Calculated properties

crystal & symmetry & system & theory & smallest-magnitude principal component of the carbon-13 HFC tensor [MHz] & intermediate-magnitude principal value of the ¹³C hyperfine tensor [MHz] & principal ¹³C hyperfine coupling constant of largest magnitude [MHz] & core-polarization contribution to the ¹³C isotropic hyperfine coupling constant [MHz] \\
\hline
4H-CSi & P6$_{3}$mc, #186 & V$_{Si}$-H$_{i}$ pair, 4H polytype, charge -2, spin 1/2, on the quasi-cubic site of Si, about C1 symmetry, nucleus: C with 4 Si at 1.88 to 1.90 Å, 2.91 Å from the atom with the most spin & HSE06 & 14.6 & 14.8 & 27.3 & -4.07 \\